DFT results

Cu2InGaTe2Se2 (space group P1) was studied in LDA, where its formation energy equals -0.33 eV/atom.
B2 Ga1 O3 S3 Sr1 (space group P1) was studied in LDA, where its formation energy equals -1.75 eV/atom.
Within HSE12s, Ag1 Al2 Ni1 (space group Fm-3m) is found to have a theoretical energy gap of 0.00 eV.
Ga3 La1 Pd1 (space group I4mm) was studied in MACE-MPA-0 (machine-learned potential), where its formation energy equals -0.77 eV/atom.
Within MACE-MPA-0 (machine-learned potential), Cd5 Mg1 Te7 Zn1 (space group R3m) is found to have an atomic volume of 35.5 Å^3/atom.
Within GGA-PBEsol, N3 V1 W2 (space group R32) is found to have a bulk resistivity at room temperature of 14.2 micro-ohm cm.
Cd2 Cl1 I2 Mg1 Sb1 (space group Pm) was studied in GGA-PBEsol, where its CBM effective mass equals 0.20 m₀.
Within HSE12s, Al3 As1 Ga1 N3 (space group P3m1) (under biaxial strain of -2.4% in the (0001) plane) (remark: without LO-TO splitting) is found to have a top zone-centre optical mode of 770 cm^-1.
Within r²SCAN, Mg1 Sc2 Zn1 (space group Fm-3m) (remark: doubtful: two programs disagree under PBEsol) is found to have a bulk resistivity at room temperature of 44.1 micro-ohm cm.
C1 N2 Nb2 Ti1 (space group P3m1) was studied in BEEF-vdW, where its magnetization M equals 0.10 μB per atom.
Within r²SCAN, Pb4 S1 Sn1 Te4 (space group R-3m) (under biaxial strain of +2% in the (10-10) plane) (remark: without LO-TO splitting) is found to have a top zone-centre optical mode of 181 cm^-1.
MgHg2S3 (space group Immm) was studied in GGA-PBEsol (remark: doubtful), where its formation energy equals -0.48 eV/atom.